Simulation summary

HSE06 run on CdIn3GeN5 (space group C222_1, #20), carriers: electrons finished: smallest principal electron effective mass (HSE06) = 0.10 m_e, m_e* (HSE06, heaviest direction) = 0.11 m_e, assured DOS mass m_d* for electrons from HSE06 = 0.10 m_e, electron Fermi-surface complexity factor calculated with the HSE06 hybrid functional = 0.9, assured N_v*K* for electrons (HSE06) = 0.9, minimum same-k energy spacing from the lowest conduction band to the next near the conduction band minimum in HSE06 = 2.49 eV